DFT results

orthorhombic InGaAlP3 (space group Imm2), +3% biaxial strain parallel to (001), zero out-of-plane strain by LDA => effective mass of electrons 0.08 mₑ
orthorhombic ordered Hg0.2Zn0.8Se0.8Te0.2 (space group Imm2), +2.4% biaxial strain parallel to (001), zero out-of-plane strain by PBEsol+D3 => effective mass of electrons 0.06 mₑ
In2Ga2Al3As7 (space group I-4m2) by PBEsol => effective mass of electrons 0.05 mₑ
rhombohedral BiAlO3 (space group R3c), uniaxially strained by +2.4% along [0001], zero transverse strain by vdW-DF2 => effective mass of electrons 0.42 mₑ
orthorhombic ordered Sr0.5Ca0.5TiO3 (space group Cmmm), constrained to the SrCaZr2O6 lattice by PBE+U (remark: doubtful) => effective mass of electrons 0.88 mₑ
monoclinic NaMgAlO3 (space group C2/c) by PBEsol => effective mass of electrons 0.34 mₑ
monoclinic ordered Si2.5Ge0.5N4 (space group Cc), [001], [010] shear strain component = +6.75% by PBEsol => effective mass of electrons 0.52 mₑ
monoclinic CdHg5Te6 (space group C2), +3% biaxial strain parallel to (001), zero out-of-plane strain by GLLB-SC => effective mass of electrons 0.33 mₑ